Computed values

According to DFT (r2SCAN), FeNi3Al2 (P-3m1, no. 164) has a theoretical density of 6.80 g cm⁻³, a formation energy with respect to competing phases of 25 meV per atom, a cohesive energy (E_coh) of 4.77 eV/atom and a DOS at the Fermi level of 0.62 per eV per atom.
According to DFT (r2SCAN), BaMg2Sn (I4/mmm, no. 139) has a theoretical density of 3.60 g cm⁻³, a formation energy with respect to competing phases of 239 meV per atom, a cohesive energy (E_coh) of 2.47 eV/atom and a DOS at the Fermi level of 0.56 per eV per atom.